Calculated properties

formula, system, method, remark, result
gaseous Ru(allyl)Cl(CO), name: (allyl)(carbonyl)chlororuthenium, CCSD(T)//ωB97X-D3(BJ), not checked against measurements, vertical ionization energy 8.68 eV; adiabatic ionization energy 8.41 eV; vertical electron affinity 0.68 eV; adiabatic electron affinity 1.60 eV; anion vertical detachment energy 2.99 eV
gaseous B(NCO)3, name: tris(isocyanato)borane, CCSD(T)//ωB97X-D3(BJ), not checked against measurements, vertical ionization energy 11.59 eV; adiabatic ionization energy 11.04 eV; adiabatic electron affinity 0.61 eV; anion vertical detachment energy 1.44 eV
gaseous GaCl3(NHMe2), name: trichloro(dimethylamine)gallium, CCSD(T)//ωB97X-D3(BJ), not checked against measurements, vertical ionization energy 10.99 eV; adiabatic ionization energy (the cation is in loosely held pieces) 9.55 eV; adiabatic electron affinity 0.45 eV; anion vertical detachment energy 2.35 eV
gaseous ScCl2(NHtBu), name: (tert-butylamido)dichloroscandium, PBE0-D3(BJ)//ωB97X-D3(BJ), not checked against measurements, vertical ionization energy 8.97 eV; adiabatic ionization energy (the cation is rearranged) 8.13 eV; vertical electron affinity 0.93 eV; adiabatic electron affinity 1.13 eV; anion vertical detachment energy 1.36 eV